First-principles data

Formula, Space group, System, measured, Method, ε_s
rhombohedral lithium niobate, "R3c, #161", uniaxial strain ε = -3% along [1-100], "unstrained LiNbO3 (R3c): static permittivity = 28 (single crystal, 298 K, component along modulating field)", r2SCAN, 32.2
As2 Be2 Mg1, "P-3m1, #164", -, -, r2SCAN+D4, 17.3
Al1 Ga1 In2 P4, "Cm, #8", -, -, r2SCAN, 11.6
lithium indium oxide, "I4₁/amd, #141", +2.4% (001) biaxial strain, -, PBEsol, 25.6
Al1 Ga1 Lu2 O6, "R3, #146", -, -, PBEsol, 15.7
Cd1 Li2 Se4 Si1, "I-4, #82", -, -, PBE, 8.7
Mg1 O2 Zn1, "P4/mmm, #123", +0.75% (001) biaxial strain, -, PBEsol, 17.0
GeSiC2, P-6m2, "+1.5% biaxial strain in the (0001) plane, other dimensions held", -, PBE+D3(BJ), 15.9